[r²SCAN+rVV10] clean monoclinic HfO₂(1̄11), reaction AlMe2Cl → AlMeCl* + Me* (dissociative adsorption), simulation cell of area 1.31 nm² (remark: not checked against measurements; other bonds change too): energy change on forming the product from the separated reactants = -2.36 eV